DFT results

Crystal, Symmetry, Case, Method, Work function [eV]
CaScCu₂Ge₂, #164, "(11-20) slab, 4.2 Å thin film", r2SCAN+SOC, 3.74
MgVGe, #129, "(100) slab, 9.5 Å thin film", PBEsol, 4.33
HfRh₂Al₅, #139, "(100) slab, 10.1 Å thin film", HSE06, 4.59
alpha-ruthenium triiodide, #148, "free-standing 2D crystal, 1 monolayer", LDA, 5.40